Q: What does r2SCAN+rVV10 give for a (111)-stacked superlattice of perovskite-structured SrTiO3 and BaZrO3 (3 and 1 cation planes in turn, stress-free, space group R3, pseudocubic axes a ≤ b ≤ c) (remark: not checked against measurements; functionals disagree on how polar it is; omits the quantum motion that keeps real SrTiO3 non-polar)?
A: The mean polar displacement of Ti along a is 0.015 Å, the mean polar displacement of Ti along b is 0.017 Å and the mean polar displacement of Ti along c is 0.016 Å.

Q: What does TASK give for interstitial H near the orthorhombic HfO2(100)/amorphous SiO2 interface (distance to interface 2 = 0.8 Å, in a-SiO2, CN(O) = 1 at q = +1, CN(Hf) = 2 at q = -1) (remark: one site in one model; shallow levels aren't counted; its depth differs with its charge)?
A: The stable charge with the Fermi level at the VBM of orthorhombic HfO2 is 1 e and the stable charge with the Fermi level at the CBM of orthorhombic HfO2 is -1 e.

Task: estimate the scalar-relativistic r2SCAN result for an isolated neutral La–Pt atom pair (lowest-energy state found, with respect to the isolated atoms) (remark: not checked against measurements).
Answer: interaction energy (0.9 Å apart) 535.3 eV, interaction energy (1 Å apart) 328.4 eV and interaction energy (1.1 Å apart) 201.4 eV

Q: What does PBEsol give for randomly placed P atoms on Co sites in Co [P63/mmc] (3.1 per 100 lattice sites, begun with parallel moments)?
A: The shortest distance from P to the nearest P is 2.85 Å, the shortest distance from P to the nearest Co is 2.29 Å and the shortest distance from Co to the nearest Co is 2.37 Å.

Task: estimate the harmonic transition-state theory on r2SCAN+rVV10//rev-vdW-DF2 result for breakdown of RuCl2(CO)3* into RuCl2(CO)2* and CO* on an Ru(0001) surface carrying a preadsorbed H layer of 9.8 atoms per nm² (1.02 nm² of surface per periodic cell) (remark: the same calculation in rev-vdW-DF2 missed its lab check on clean surfaces' barriers; may be too fast, as any rise to the separated fragments isn't counted).
Answer: log10 of the forward rate constant in s⁻¹ (200 °C) 11.4, log10 of the forward rate constant in s⁻¹ (300 °C) 11.6, log10 of the forward rate constant in s⁻¹ (400 °C) 11.7 and log10 of the reaction probability per collision from the gas (300 °C, if the layer doesn't block it) 0.0

Task: estimate the r2SCAN+rVV10 result for the reaction In* + 3 Hacac(g) → In vacancy holding 3 H + In(acac)3(g) at a top In atom (originally bonded to 5 O) on bare bixbyite In2O3(111) (1.78 nm² cell) (remark: this method missed its lab check on which materials etch).
Answer: overall reaction energy per atom removed -1.12 eV

Task: estimate the r2SCAN+rVV10 result for the etch step (*Ge)GeCl3 → *GeCl + GeCl2(g) (GeCl2 leaving; once the site has reacted with 2 HCl) on Ge(111) with one Cl bonded to every outermost Ge atom (simulation cell with a 1.25 nm² cross-section parallel to the surface) (remark: this method missed its lab check on desorption; includes the strain of a crowded layer).
Answer: reaction energy (to the separated products) 0.03 eV and desorption energy of the gaseous product 0.35 eV

Task: estimate the r²SCAN result for the fcc Cu(001) junction with an O areal density of 7 × 10¹⁸ m⁻² between the two Cu leads (listed in order from bottom to top, close-packed rows aligned in plane) (remark: an idealized interface).
Answer: mean Bader charge of the interlayer's O atoms -1.13 e and shortest O-Cu distance 1.99 Å

Task: estimate the RPBE//r2SCAN+rVV10 result for the reaction PH* → P* + H* (decomposition of an adsorbed fragment; the group's H moves to a surface Ge atom that is two bonds from its site) bridging the two atoms of one dimer (Ge and Ge) on Ge monolayer on Si(001)-(2×1), bare except at the reaction site (cell cross-section 2.36 nm² parallel to the surface) (remark: r2SCAN+rVV10 missed its lab check on barriers).
Answer: activation barrier 1.40 eV and reverse barrier 1.00 eV

Q: What does r2SCAN+rVV10//rev-vdW-DF2 give for Ni3Si2 [Cmcm, No. 63]?
A: The harmonic enthalpy of formation at 298 K is -0.514 eV/atom.

Task: estimate the transition-state theory on rev-vdW-DF2//r2SCAN+rVV10 result for the reaction [C5H7O2]* + Mo(NtBu)2(NMe2)2 → NMe2* + [C5H7O2]Mo(NtBu)2(NMe2)* (Mo(NtBu)2(NMe2)2 = bis(tert-butylimido)bis(dimethylamido)molybdenum) at a full inhibitor layer of acetylacetone (enol) (bound by Hacac → C5H7O2* + ½ H2; 3.4 per nm²), less one molecule per cell, on pristine (100) surface of TiN (surface cell area 1.78 nm², p = 10 Pa) (remark: not checked against measurements; an unconfirmed saddle; with estimated vibrations).
Answer: log10 of the rate constant of the reaction from the adsorbed state in s⁻¹ (250 °C) -20.1

Q: What does LAK on r2SCAN geometries give for an In atom (neighbours O at 2.06, 2.10, 2.14, 2.15 and 2.16 Å; nearest metal Ga at 3.13 Å; 3.86 Å from the defect) at an O vacancy (charge +1; the missing O was bonded to 1 In and 2 Ga; nearest metals In at 2.1 Å, Ga at 2.3 Å, Ga at 2.4 Å, In at 3.1 Å and Ga at 3.5 Å) in a-In-Ga-O (cation ratio In:Ga = 1:2) (remark: not checked against measurements; a learned potential made the glass; the isotropic part lacks core polarization; this form is never the stable one in HSE06)?
A: The isotropic ¹¹⁵In hyperfine coupling is 57.1 MHz, the principal ¹¹⁵In hyperfine value (smallest in size) is 56.3 MHz, the principal ¹¹⁵In hyperfine value (middle in size) is 56.8 MHz and the principal ¹¹⁵In hyperfine value (largest in size) is 58.1 MHz.

Task: estimate the r2SCAN+rVV10 result for Sb_2 cluster on monolayer WSe2 (non-reacted adsorption configuration) (remark: this method missed its lab check).
Answer: energy of the heaped or upright form less the flat-lying form 0.06 eV

Q: What does r²SCAN give for an O atom (neighbours Zn at 1.93 Å (which has 4 O), Ga at 1.96 Å (4 O), Zn at 2.01 Å (5 O), In at 2.21 Å (6 O); 2.51 Å from the defect) at interstitial H (charge -1; as H on metal; nearest metals Ga at 1.7 Å, Zn at 1.7 Å, Zn at 2.8 Å, Ga at 3.1 Å and Zn at 3.2 Å) in amorphous form of InGaZnO4 (remark: such values missed their lab check; a learned potential made the glass; usually not the lowest form at this charge; the sign means little, as η is near 1)?
A: The quadrupole coupling C_Q of ¹⁷O is 1.76 MHz and the field-gradient asymmetry η is 0.94.

Q: What does HSE06 give for N_{O} in HfZrO4 [Pc, No. 7] (ordered alloy, lowest-energy configuration for each charge state) (remark: its two charges lie on unlike sites or axes; not checked against measurements)?
A: The transition level above the valence band top at a hydrostatic volume change of -1.5% (+1/-1) is 1.859 eV, the transition level above the valence band top at a hydrostatic volume change of +1.5% (+1/-1) is 1.905 eV, the transition level above the valence band top at -2% biaxial strain in the (001) plane (+1/-1) is 1.860 eV, the transition level above the valence band top at +2% biaxial strain in the (001) plane (+1/-1) is 1.919 eV, the transition level above the valence band top at -1% strain under uniaxial stress along [100] (+1/-1) is 1.879 eV and the transition level above the valence band top at +1% strain under uniaxial stress along [100] (+1/-1) is 1.880 eV.

Q: What does r²SCAN give for a Ga atom (bonded to 4 O; 3.24 Å from the defect) at interstitial H (charge +1; as a hydroxyl; nearest metals Zn at 2.5 Å, In at 2.6 Å, In at 2.9 Å, In at 3.1 Å and Ga at 3.2 Å) in amorphous phase of In-Ga-Zn-O with 4:2:3 cation stoichiometry (remark: not checked against measurements; a learned potential made the glass; without the cell's charged background, about 0.2 eV higher per unit of positive charge; with the core hole its sign may differ)?
A: The initial-state Ga 1s binding-energy shift (relative to its element's mean in the defect-free film) is 0.21 eV and the initial-state Ga 1s binding-energy shift (relative to the same atom without the defect) is 0.11 eV.

Task: estimate the PBEsol on r2SCAN+rVV10 geometries result for a slab model of the orthorhombic Pbcn HfO2 (111) surface (free-standing, 5 cation layers) (hkl for a 4.9 × 5.7 × 5.2 Å cell, ε_biax = -1.5%, bare) (remark: not checked against measurements).
Answer: energy of the equally strained crystal that it was cut from relative to the bulk monoclinic (P21/c) phase without strain 150.3 meV per cation

Q: What does ωB97M(2)//PBE0-D3(BJ) give for the gas-phase reaction Mg(NiPr2)2 → MgH(NiPr2) + iPrN=CMe2 (remark: not checked against measurements)?
A: The reaction enthalpy at 298 K is 129.9 kJ/mol.

Q: What does PBE0-D3(BJ)//ωB97X-D3(BJ) give for electron-induced dipolar dissociation (DD) of an isolated SCl molecule into S⁺ and Cl⁻ (remark: not checked against measurements)?
A: The thermochemical threshold energy at 0 K is 9.92 eV.

Q: What does r²SCAN give for interstitial B atom at the (211) twin interface of WSi2 (C11b) (0.85 nm² per solute atom) (remark: not checked against measurements)?
A: The Rice-Wang change in the work of separation per solute atom (negative if embrittling) (solute at its most stable site on either fracture surface) is -1.05 eV, the change in the work of separation per area (solute at its most stable site on either fracture surface) is -0.20 J/m² and the free-surface segregation energy from an interstitial site in bulk WSi2 (negative if bound) (solute at its most stable site on either fracture surface) is -3.16 eV.

Task: estimate the detailed balance with unit sticking on r2SCAN+rVV10//rev-vdW-DF2 result for SiH3N(C(CH3)(NCH(CH3)2))(CH(CH3)2) adsorbed on Ni-terminated δ-Ni2Si(100) (axes b < a < c) (remark: the same calculation in rev-vdW-DF2 missed its lab check on binding energies).
Answer: log10 of the desorption rate constant in s⁻¹ (200 °C) -13.8, log10 of the desorption rate constant in s⁻¹ (300 °C) -7.9 and log10 of the desorption rate constant in s⁻¹ (400 °C) -3.8

Q: What does LDA give for a rutile (110) TiO2/SiO2 SL (1 and 1 cation planes in turn, stress-free, space group Pmm2, the ideal rutile cell's axes a ≤ b) (remark: not checked against measurements; undoped rutile TiO2 comes out much too soft)?
A: The mean polar displacement of Ti along a is 0.000 Å, the mean polar displacement of Ti along b is 0.000 Å and the mean polar displacement of Ti along c is 0.053 Å.

Task: estimate the RPBE result for NbRh [Pmma, No. 51] (remark: not checked against measurements; the lattice has imaginary phonons at 295 K in one or more functionals).
Answer: ballistic conductance per area (across the (111) plane) 1.01 ×10¹⁵ S/m² and ballistic conductance per area (mean over all planes) 0.912 ×10¹⁵ S/m²

Task: estimate the spin-polarized r2SCAN+rVV10 on geometries relaxed without spin result for a shorted capacitor of wurtzite Al0.67Sc0.33N (0001) between Hf(0001) electrodes (8 cation planes thick, ordered alloy with zigzag chains of the rarer cation, hcp Hf strained to fit the film, single domain) (remark: the same calculation in r2SCAN+rVV10 missed its lab check; an interface reacted; a band edge is near the Fermi level in r2SCAN+rVV10, so carriers may spill into the film; includes any change in the interface's bonding).
Answer: change in the electron barrier on polarization switching (pointing away from the electrode minus toward it) -0.68 eV